Calculated properties

crystal & system & functional & remark & result \\
\hline
hafnium substituting for a single nickel atom 0.7 Å beneath the nickel-terminated (100) surface of delta-Ni$_2$Si & indexed with b < a < c & BEEF-vdW on rescaled rev-vdW-DF2 geometries & the same calculation in rev-vdW-DF2 missed its lab check on pure metals; the clean slab may be magnetic & substitution energy (Hf taken from solid Hf, Ni returned to ferromagnetic solid Ni) 0.67 eV \\
boron incorporated at one Si lattice site 5.1 Å beneath the PtSi(011) surface (Si-terminated) & indexed with b < a < c & RPBE on rescaled rev-vdW-DF2 geometries & the same calculation in rev-vdW-DF2 missed its lab check on pure metals & substitution energy (B taken from gaseous BH3 minus 3/2 H2, Si returned to solid Si) 0.56 eV \\
Mo in place of one Pt atom 4.6 Å below the Pt(111) surface & - & BEEF-vdW on rescaled rev-vdW-DF2 geometries & the same calculation in rev-vdW-DF2 missed its lab check on pure metals & substitution energy (Mo taken from solid Mo, Pt returned to solid Pt) -1.67 eV \\
Zn substituting for one Ir atom 2.2 Å beneath the stepped Ir(211) surface & - & rev-vdW-DF2 & this method missed its lab check on pure metals & substitution energy (Zn taken from solid Zn, Ir returned to solid Ir) -0.38 eV; segregation energy (from the like site 4.6 Å deep, negative if this site is favored) -0.51 eV \\
substitutional Ni at the Co site 4.1 Å below the Al/Co-terminated CoAl(110) surface & - & rev-vdW-DF2 & this method missed its lab check on pure metals & substitution energy (Ni taken from ferromagnetic solid Ni, Co returned to ferromagnetic solid Co) -0.04 eV \\
P in place of one Si atom in the top plane of the Si-terminated MnP-type RhSi(011) surface & indexed with b < a < c & rev-vdW-DF2 & this method missed its lab check on pure metals & substitution energy (P taken from gaseous PH3 minus 3/2 H2, Si returned to solid Si) -0.36 eV; segregation energy (from the like site 4.2 Å deep, negative if this site is favored) -0.20 eV \\
Mo on Ta's site in amorphous Ta50Si20N30 & mean over sites & RPBE on r2SCAN geometries & not checked against measurements; a learned potential made the glass & substitution energy (against bulk Mo and bulk Ta) 0.59 eV \\
substitutional Sc at the Co site 3.8 Å below the Si-terminated CoSi$_2$(111) surface & Sc does not stay on-site when relaxed & rev-vdW-DF2 & this method missed its lab check on pure metals; the thin clean slab is slightly more stable with its upper planes slid; a host atom moved far off its site & substitution energy (Sc taken from solid Sc, Co returned to ferromagnetic solid Co) 1.86 eV \\
Mo-substituted Al$_3$Sc(111) (one Al replaced in the terminating Al/Sc plane) & - & rev-vdW-DF2 & this method missed its lab check on pure metals & substitution energy (Mo taken from solid Mo, Al returned to solid Al) 1.75 eV; segregation energy (from the like site 4.9 Å deep, negative if this site is favored) 0.69 eV \\
Br in place of one Si atom in the top plane of the Ru/Si-terminated CsCl-type RuSi(110) surface & Br does not stay on-site when relaxed & BEEF-vdW on rescaled rev-vdW-DF2 geometries & the same calculation in rev-vdW-DF2 missed its lab check on pure metals & substitution energy (Br taken from gaseous HBr minus ½ H2, Si returned to solid Si) 0.26 eV; segregation energy (from the like site 4.2 Å deep, negative if this site is favored) -4.93 eV \\
Ti in place of one Si atom 4.5 Å below the Mo/Si-terminated tetragonal MoSi2(110) surface & - & rev-vdW-DF2 & this method missed its lab check on pure metals & substitution energy (Ti taken from solid Ti, Si returned to solid Si) 0.81 eV \\
one boron atom incorporated on the nickel sublattice of NiSi at 1.7 Å below the Ni/Si-terminated (111) face & b < a < c setting, B relaxes off-site & rev-vdW-DF2 & this method missed its lab check on pure metals & substitution energy (B taken from gaseous BH3 minus 3/2 H2, Ni returned to ferromagnetic solid Ni) 0.60 eV; segregation energy (from the like site 4.0 Å deep, negative if this site is favored) -0.85 eV \\
one Ag solute atom at a top-plane substitutional site of the Mo(321) stepped surface & - & BEEF-vdW on rescaled rev-vdW-DF2 geometries & the same calculation in rev-vdW-DF2 missed its lab check on pure metals & substitution energy (Ag taken from solid Ag, Mo returned to solid Mo) -0.24 eV; segregation energy (from the like site 4.0 Å deep, negative if this site is favored) -2.22 eV \\
Ru(10$\bar{1}$1) slab with a single Si-for-Ru substitution at 0.3 Å depth & - & BEEF-vdW on rescaled rev-vdW-DF2 geometries & the same calculation in rev-vdW-DF2 missed its lab check on pure metals & substitution energy (Si taken from solid Si, Ru returned to solid Ru) -1.51 eV; segregation energy (from the like site 4.4 Å deep, negative if this site is favored) -1.08 eV \\
substitutional Ag at the Si site 3.0 Å below the Co/Si-terminated CoSi(100) surface & - & r2SCAN+rVV10 on rescaled rev-vdW-DF2 geometries & the same calculation in rev-vdW-DF2 missed its lab check on pure metals; the slab may have a lower magnetic state; the clean slab may be magnetic & substitution energy (Ag taken from solid Ag, Si returned to solid Si) 3.39 eV \\
Rh on W's site in amorphous W39Si23N38 & mean over sites & PBEsol on r2SCAN geometries & not checked against measurements; a learned potential made the glass & substitution energy (against bulk Rh and bulk W) -0.40 eV \\
B-substituted RuAl(110) (one Al replaced in the terminating Al/Ru plane) & - & rev-vdW-DF2 & this method missed its lab check on pure metals & substitution energy (B taken from gaseous BH3 minus 3/2 H2, Al returned to solid Al) 0.41 eV; segregation energy (from the like site 4.2 Å deep, negative if this site is favored) -0.50 eV \\
Sn in place of one W atom 4.4 Å below the W(110) surface & - & BEEF-vdW on rescaled rev-vdW-DF2 geometries & the same calculation in rev-vdW-DF2 missed its lab check on pure metals & substitution energy (Sn taken from solid α-Sn, W returned to solid W) 1.88 eV \\
substitutional Ag at the Ta site 4.2 Å below the Si-terminated TaSi$_2$(10$\bar{1}$2) surface & - & BEEF-vdW on rescaled rev-vdW-DF2 geometries & the same calculation in rev-vdW-DF2 missed its lab check on pure metals & substitution energy (Ag taken from solid Ag, Ta returned to solid Ta) 3.91 eV \\
one N atom filling a single Al vacancy in the top atomic layer of the Al-terminated (110) facet of Al$_3$Ta & N does not stay on-site when relaxed & BEEF-vdW on rescaled rev-vdW-DF2 geometries & the same calculation in rev-vdW-DF2 missed its lab check on pure metals & substitution energy (N taken from gaseous NH3 minus 3/2 H2, Al returned to solid Al) 1.94 eV; segregation energy (from the like site 5.3 Å deep, negative if this site is favored) -0.73 eV \\
hafnium incorporated at one Si lattice site 0.4 Å beneath the NbSi$_2$(10$\bar{1}$2) surface (Si-terminated) & - & RPBE on rescaled rev-vdW-DF2 geometries & the same calculation in rev-vdW-DF2 missed its lab check on pure metals & substitution energy (Hf taken from solid Hf, Si returned to solid Si) 0.91 eV; segregation energy (from the like site 4.1 Å deep, negative if this site is favored) -0.60 eV \\
Al-terminated θ-CuAl$_2$(001) surface with one Al atom at 2.3 Å depth replaced by Sb & - & BEEF-vdW on rescaled rev-vdW-DF2 geometries & the same calculation in rev-vdW-DF2 missed its lab check on pure metals & substitution energy (Sb taken from gaseous SbH3 minus 3/2 H2, Al returned to solid Al) -0.33 eV; segregation energy (from the like site 4.7 Å deep, negative if this site is favored) 0.05 eV \\
Ru in place of one Ti atom 5.1 Å below the Si/Ti-terminated Ti5Si3(0001) surface & - & RPBE on rescaled rev-vdW-DF2 geometries & the same calculation in rev-vdW-DF2 missed its lab check on pure metals & substitution energy (Ru taken from solid Ru, Ti returned to solid Ti) 0.64 eV \\
substitutional molybdenum on an zirconium site in a-ZrB$_2$ & site average & PBEsol on r2SCAN geometries & not checked against measurements; a learned potential made the glass & substitution energy (against bulk Mo and bulk Zr) 1.14 eV \\